First-principles data

Calculations on the first intermediate in the aqueous cleavage of the Ge-O bond of Ge(OH)3-OSiH3 (a cluster model of SiGe's oxide) by H3PO4 (1 further explicit water, etchant at 1 mol/L, associative path; at this point: adduct) with ωB97M-V/SMD//B3LYP-D4 yield a Ge-O Wiberg bond order (bond to the leaving group) of 0.63, an intrinsic atomic orbital charge on the central Ge of 1.75 e and an intrinsic atomic orbital charge on the leaving O of -1.01 e.
With ωB97M-V/SMD//B3LYP-D4, we obtain for the second transition state in the aqueous cleavage of the Ge-O bond of Ge(OH)F2-OSiH3 (a cluster model of SiGe's oxide) by acid hydrolysis with H3O⁺ (3 further explicit waters, etchant at 1 mol/L, associative path; at this point: 2 H transfers) a Ge-O Wiberg bond order (bond to the leaving group) of 0.76, an intrinsic atomic orbital charge on the central Ge of 1.84 e and an intrinsic atomic orbital charge on the leaving O of -0.97 e.
With ωB97M-V/SMD//B3LYP-D4, we obtain for the third transition state in the aqueous cleavage of the Ge-O bond of Ge(OH)F2-OSiH3 (a cluster model of SiGe's oxide) by HCl (3 further explicit waters, etchant at 1 mol/L, its parts already together, associative path; at this point: 2 H transfers) a Ge-O Wiberg bond order (bond to the leaving group) of 0.46, an intrinsic atomic orbital charge on the central Ge of 1.64 e and an intrinsic atomic orbital charge on the leaving O of -0.88 e.
With ωB97M-V/SMD//B3LYP-D4, we obtain for the third transition state in the aqueous cleavage of the Ge-O bond of Ge(OH)3-OSiH3 (a cluster model of SiGe's oxide) by acid hydrolysis with H3O⁺ (4 further explicit waters, etchant at 1 mol/L, associative path; at this point: H transfer) a Ge-O Wiberg bond order (bond to the leaving group) of 0.36, an intrinsic atomic orbital charge on the central Ge of 1.75 e and an intrinsic atomic orbital charge on the leaving O of -0.84 e.
With ωB97M-V/SMD//B3LYP-D4, we obtain for the intermediate in the aqueous cleavage of the Ge-Si bond of GeF3-SiH3 (a cluster model of SiGe) by water (3 further explicit waters, in pure water, associative path; at this point: adduct) a Ge-O Wiberg bond order (new bond) of 0.70.
Calculations on the first saddle point on the reaction path for Ge–O bond rupture by H₃PO₄ in water-solvated Ge(OH)₃-OGe(OH)₃ (cluster model for GeO₂) (1 further explicit water, etchant at 1 mol/L, associative path; at this point: Ge-O forms and H transfer) with ωB97M-V/SMD//B3LYP-D4 yield a Ge-O Wiberg bond order (bond to the leaving group) of 0.67, an intrinsic atomic orbital charge on the central Ge of 1.74 e, an intrinsic atomic orbital charge on the leaving O of -0.92 e and a Ge-O Wiberg bond order (forming bond) of 0.33.
With ωB97M-V/SMD//B3LYP-D4, we obtain for INT2 for cleavage of the Ge-O bond of the GeO model cluster Ge(OH)-OGeOH by HF plus H₃O⁺ in aqueous solution (3 further explicit waters, etchant at 1 mol/L, its parts already together, associative path; at this point: adduct) a Ge-O Wiberg bond order (bond to the leaving group) of 0.70, an intrinsic atomic orbital charge on the central Ge of 0.95 e, an intrinsic atomic orbital charge on the leaving O of -0.88 e and a Ge-F Wiberg bond order (new bond) of 0.54.
Calculations on the first intermediate in the aqueous cleavage of the Ge-O bond of Ge(OH)3-OGe(OH)3 (a cluster model of GeO2) by H3PO4 (2 further explicit waters, etchant at 1 mol/L, associative path; at this point: adduct) with ωB97M-V/SMD//B3LYP-D4 yield a Ge-O Wiberg bond order (bond to the leaving group) of 0.67, an intrinsic atomic orbital charge on the central Ge of 1.74 e and an intrinsic atomic orbital charge on the leaving O of -0.93 e.
With ωB97M-V/SMD//B3LYP-D4, we obtain for the second transition state in the aqueous cleavage of the Ge-O bond of Ge(OH)3-OH by water (3 further explicit waters, in pure water, associative path; at this point: 2 H transfers) a Ge-O Wiberg bond order (bond to the leaving group) of 0.64, an intrinsic atomic orbital charge on the central Ge of 1.72 e and an intrinsic atomic orbital charge on the leaving O of -0.85 e.
Calculations on the intermediate in the aqueous cleavage of the Ge-O bond of GeH(GeH3)2-OH (a cluster model of germanium) by OH⁻ (3 further explicit waters, etchant at 1 mol/L, associative path; at this point: adduct) with ωB97M-V/SMD//B3LYP-D4 yield a Ge-O Wiberg bond order (bond to the leaving group) of 0.42, an intrinsic atomic orbital charge on the central Ge of 0.59 e and an intrinsic atomic orbital charge on the leaving O of -0.93 e.
Calculations on the intermediate in the aqueous cleavage of the Ge-O bond of GeH(SiH3)2-OH (a cluster model of SiGe) by HCl (3 further explicit waters, etchant at 1 mol/L, its parts already together, associative path; at this point: adduct) with ωB97M-V/SMD//B3LYP-D4 yield a Ge-O Wiberg bond order (bond to the leaving group) of 0.17, an intrinsic atomic orbital charge on the central Ge of 0.30 e, an intrinsic atomic orbital charge on the leaving O of -0.76 e and a Ge-Cl Wiberg bond order (new bond) of 0.60.